First-principles data

We ran DFT (PBE) on YGaInN3 (P3m1) (on the lattice of YScInN3) and found that its CBM effective mass is 0.12 m_0.
We ran DFT (PBE) on Cd2SeSO8 (Amm2) and found that its CBM effective mass is 0.40 m_0.
We ran DFT (PBEsol) on a sheet of Sn3S4Se2 (+1% biaxial strain in its plane) (remark: doubtful) and found that its CBM effective mass is 0.34 m_0.
When Y2PF3 (Cmmm) (at 2 GPa) is calculated with DFT (PBEsol), the CBM effective mass is 0.89 m_0.
We ran DFT (r2SCAN) on LaBaNaTeO6 (F-43m) (remark: doubtful) and found that its CBM effective mass is 6.04 m_0.
When In2Sc2BN5 (R3m) is calculated with revPBE, the CBM effective mass is 0.36 m_0.
When Pt2SrPbO6 (P-6m2) is calculated with DFT (PBEsol), the CBM effective mass is 0.73 m_0.
When chalcopyrite-type LiPN2 (-1.5% biaxial strain in the (001) plane, other dimensions held) is calculated with DFT (PBE), the CBM effective mass is 0.44 m_0.
We ran DFT (PBE) on strontium selenate (SrSeO4) (F-43m) (on the lattice of BaSeO4) and found that its CBM effective mass is 0.43 m_0.
We ran DFT (PBE) on cassiterite (tin dioxide) (+3.38% shear strain between [100] and [001]) and found that its CBM effective mass is 0.17 m_0. Experimentally, unstrained SnO2 (P42/mnm) has an electron mass of 0.3 m_e (density-of-states).
When Al2Ga2PAs3 (P-4m2) (+1% biaxial strain in the (001) plane) is calculated with DFT (r2SCAN), the CBM effective mass is 0.20 m_0.
When AlB3N4 (Pm) (+2% uniaxial strain along [100]) is calculated with GFN1-xTB (tight binding), the CBM effective mass is 0.62 m_0.